DFT results

glassy Al11.9La11.5Si9.3Zr4.5O62.8 by r2SCAN+rVV10 (remark: a learned potential made the glass; this method failed its lab check; its conductivities tend to be low) => Allen-Feldman thermal conductivity at room temperature 0.767 W m-1 K-1, 300 K thermal diffusivity 0.358 mm²/s
amorphous Si89Ti11 oxide by r2SCAN+rVV10 (remark: a learned potential made the glass; this method failed its lab check; its conductivities tend to be low) => Allen-Feldman thermal conductivity at room temperature 0.904 W m-1 K-1, 300 K thermal diffusivity 0.525 mm²/s
glassy Si27.3Y7.7La3.5O41.8N19.7 by r2SCAN+rVV10 (remark: a learned potential made the glass; this method failed its lab check; its conductivities tend to be low) => Allen-Feldman thermal conductivity at room temperature 0.786 W m-1 K-1, 300 K thermal diffusivity 0.392 mm²/s
glassy silicon-arsenic-tellurium-sulfur (15 at.% Si, 5 at.% As, 50 at.% Te and 30 at.% S) by r2SCAN+rVV10 (remark: a learned potential made the glass; the alloy has partly unmixed; this method failed its lab check; its conductivities tend to be low) => Allen-Feldman thermal conductivity at room temperature 0.134 W m-1 K-1, 300 K thermal diffusivity 0.117 mm²/s
amorphous Si70Mg30 oxynitride with 31% N by r2SCAN+rVV10 (remark: a learned potential made the glass; this method failed its lab check; its conductivities tend to be low) => Allen-Feldman thermal conductivity at room temperature 1.11 W m-1 K-1, 300 K thermal diffusivity 0.523 mm²/s
glassy Al25Lu14.7Si4.9O27.7N27.7 by r2SCAN+rVV10 (remark: a learned potential made the glass; this method failed its lab check; its conductivities tend to be low) => Allen-Feldman thermal conductivity at room temperature 0.808 W m-1 K-1, 300 K thermal diffusivity 0.353 mm²/s
glassy silicon-nitrogen-oxygen-hydrogen (70 at.% Si, 13 at.% N, 9 at.% O and 8 at.% H, mass density 2.172 g cm⁻³) by r2SCAN+rVV10 (remark: a learned potential made the glass; this method failed its lab check; its conductivities tend to be low) => Allen-Feldman thermal conductivity at room temperature 0.611 W m-1 K-1, 300 K thermal diffusivity 0.369 mm²/s
amorphous Si75Zr25 oxynitride with 56% N by r2SCAN+rVV10 (remark: a learned potential made the glass; this method failed its lab check; its conductivities tend to be low) => Allen-Feldman thermal conductivity at room temperature 0.920 W m-1 K-1, 300 K thermal diffusivity 0.450 mm²/s